DFT results

Task: estimate the r2SCAN meta-GGA result for Ta$_3$MnO$_8$ (Cm) (remark: not the ground state).
Answer: average DOS within approximately ±0.4 eV of the Fermi level 0.210 states/eV per atom, spin polarization around the Fermi energy -3.13 % and maximum site-projected spin moment 4.169 μ_B

Task: estimate the DFT (PBEsol) result for GdScP2 (R-3m).
Answer: net magnetic moment μ 1.74 μB per atom

Q: What does HSE06 hybrid DFT give for NaBaAgGeS$_4$ (I$\bar{4}$) (on the lattice of NaBaAgSnS4)?
A: The calculated E$_{gap}$ is 2.63 eV.

Task: estimate the r2SCAN meta-GGA result for Ag$_2$TlFeS$_4$ (I$\bar{4}$).
Answer: average DOS within approximately ±0.2 eV of the Fermi level 0.159 states/eV per atom, spin polarization around the Fermi energy 9.14 % and maximum site-projected spin moment 3.657 μ_B